Computed values

## wurtzite AlN (P63mc), pair made of a Mg-for-Al substitution and a C-for-N substitution, charge 0, spin 1, about Cs symmetry, nucleus: N with 4 Al at 1.88 to 1.90 Å, 2.97 Å from the atom with the most spin, mean of 2 alike
r²SCAN on HSE06 geometries results
remark: the ground state is unsure; in a test radical the isotropic part was over 25% off the all-electron value
isotropic ¹⁴N hyperfine coupling a: 4.12 MHz
axial ¹⁴N hyperfine coupling b (A∥ = a + 2b): 1.95 MHz

## beta-Si3N4, pair made of antisite Si on the N sublattice and a Mg-for-Si substitution, charge 0, spin 1/2, on the N site with 3 Si at a mean 1.73 Å, about Cs symmetry, nucleus: N with 3 Si at 1.72 to 1.76 Å, 1.76 Å from the atom with the most spin, mean of 2 alike
PBEsol on HSE06 geometries results
isotropic ¹⁴N hyperfine coupling a: 16.3 MHz
axial ¹⁴N hyperfine coupling b (A∥ = a + 2b): 2.18 MHz
quadrupole coupling eQVzz/h of ¹⁴N: -1.99 MHz
net spin on the atom (in its Voronoi cell): 0.047 electrons